Formula  Space group  System  Method  Remark  Result
orthorhombic Hf2TiCN2  Imm2, orthorhombic  lattice parameters set to Hf2ZrCN2 values  r2SCAN  -  near-Fermi-level density of states (DOS, window half-width ≈ 0.2 eV) 0.334 states/eV per atom
rhombohedral RuNiCo2  R3m, rhombohedral  -  PBE  -  near-Fermi-level density of states (DOS, window half-width ≈ 0.2 eV) 1.402 states/eV per atom; average Fermi velocity 2.729 10⁵ m/s; spin polarization ratio near the Fermi energy -35.07 %; maximum site-projected spin moment 1.712 Bohr magnetons
antiperovskite La3InN  Pm-3m, cubic  (001) in-plane biaxial strain of +2.4%, no out-of-plane cell relaxation  MS2  -  near-Fermi-level density of states (DOS, window half-width ≈ 0.2 eV) 0.489 states/eV per atom
tetragonal Ba2RuTaO6  P4/mmm, tetragonal  +3% isotropic strain within the (001) plane  WC  -  near-Fermi-level density of states (DOS, window half-width ≈ 0.2 eV) 0.306 states/eV per atom; spin polarization ratio near the Fermi energy -43.18 %; maximum site-projected spin moment 0.883 Bohr magnetons
trigonal InAuPdSn  P3m1, trigonal  -  LDA  -  near-Fermi-level density of states (DOS, window half-width ≈ 0.2 eV) 0.507 states/eV per atom; average Fermi velocity 7.927 10⁵ m/s
orthorhombic ScNbMo2Fe2  Imm2, orthorhombic  -  TPSS  -  near-Fermi-level density of states (DOS, window half-width ≈ 0.2 eV) 1.016 states/eV per atom
monoclinic CoPd3Ge2Si2  Pm, monoclinic  -  PBEsol  -  near-Fermi-level density of states (DOS, window half-width ≈ 0.2 eV) 0.294 states/eV per atom
trigonal HfZrSnS6  P3m1, trigonal  at a pressure of 8 GPa  r2SCAN  -  near-Fermi-level density of states (DOS, window half-width ≈ 0.2 eV) 0.437 states/eV per atom
NaSn3  Pm-3m  -2.4% uniaxial strain along [001]  PBEsol  -  near-Fermi-level density of states (DOS, window half-width ≈ 0.2 eV) 0.429 states/eV per atom; uniaxial normal stress (compression negative) -0.812 GPa
hexagonal Ba2CuTe3  P-6, hexagonal  -  PW91  -  near-Fermi-level density of states (DOS, window half-width ≈ 0.2 eV) 0.965 states/eV per atom
cubic CaLaCo2O6  Fm-3m, cubic  -  PBEsol  -  near-Fermi-level density of states (DOS, window half-width ≈ 0.2 eV) 0.873 states/eV per atom; spin polarization ratio near the Fermi energy -82.35 %; maximum site-projected spin moment 1.569 Bohr magnetons
IrMoO5  Amm2  -1.2% biaxial strain in the (001) plane  PBEsol  -  near-Fermi-level density of states (DOS, window half-width ≈ 0.2 eV) 0.259 states/eV per atom; E(ε) − E(0) 7.402 meV per atom; mean in-plane normal stress in the tension-positive convention -7.398 GPa
monoclinic HfMo2Cr  P2/m, monoclinic  -  LDA  -  near-Fermi-level density of states (DOS, window half-width ≈ 0.2 eV) 0.804 states/eV per atom; average Fermi velocity 4.636 10⁵ m/s
orthorhombic MgW  Cmmm, orthorhombic  -  r2SCAN  -  near-Fermi-level density of states (DOS, window half-width ≈ 0.2 eV) 0.497 states/eV per atom
orthorhombic B4N3Sb  Pmm2, orthorhombic  -  PBE+D3(BJ)  -  near-Fermi-level density of states (DOS, window half-width ≈ 0.2 eV) 0.291 states/eV per atom
orthorhombic ZrVMn  Imma, orthorhombic  -  r2SCAN  -  near-Fermi-level density of states (DOS, window half-width ≈ 0.2 eV) 0.731 states/eV per atom
cubic LiCdIn2  F-43m, cubic  lattice parameters set to LiMgIn2 values  revPBE  doubtful  near-Fermi-level density of states (DOS, window half-width ≈ 0.2 eV) 0.493 states/eV per atom; average Fermi velocity 9.839 10⁵ m/s
tetragonal CoAgAl  I4mm, tetragonal  -  PBE  -  near-Fermi-level density of states (DOS, window half-width ≈ 0.2 eV) 0.470 states/eV per atom; average Fermi velocity 4.347 10⁵ m/s
tetragonal Co3Pt2Ni3  P4mm, tetragonal  -  WC  -  near-Fermi-level density of states (DOS, window half-width ≈ 0.2 eV) 1.142 states/eV per atom; spin polarization ratio near the Fermi energy -51.25 %; maximum site-projected spin moment 1.749 Bohr magnetons
orthorhombic Co3GeSi2  Cmmm, orthorhombic  -  LDA  -  near-Fermi-level density of states (DOS, window half-width ≈ 0.2 eV) 0.958 states/eV per atom; spin polarization ratio near the Fermi energy -33.00 %; maximum site-projected spin moment 0.357 Bohr magnetons
tetragonal Sr2SnNbO6  P4/mmm, tetragonal  at a pressure of 9 GPa  optB88-vdW  -  near-Fermi-level density of states (DOS, window half-width ≈ 0.2 eV) 0.315 states/eV per atom
Hf2ZrTiN4  P2/m  -0.5% biaxial strain in the (001) plane  PBE  -  near-Fermi-level density of states (DOS, window half-width ≈ 0.2 eV) 0.371 states/eV per atom
hexagonal AlSi3  P-6m2, hexagonal  -  LDA  -  near-Fermi-level density of states (DOS, window half-width ≈ 0.2 eV) 0.384 states/eV per atom
hexagonal Ba2CuS3  P-6, hexagonal  lattice parameters set to Ba2CuSe3 values  PBE  -  near-Fermi-level density of states (DOS, window half-width ≈ 0.2 eV) 0.716 states/eV per atom; spin polarization ratio near the Fermi energy -54.68 %; maximum site-projected spin moment 0.345 Bohr magnetons